First-principles data

Calculations on interstitial Mn in FeSi-type RuSi (P213) with HSE06 yield a nearest-neighbour distance d_NN of Mn (neighbour: Si), charge +2 of 2.16 angstrom, a nearest-neighbour distance d_NN of Mn (neighbour: Si), charge +1 of 2.11 angstrom, a nearest-neighbour distance d_NN of Mn (neighbour: Si), charge 0 of 2.12 angstrom and a nearest-neighbour distance d_NN of Mn (neighbour: Si), charge -1 of 2.09 angstrom.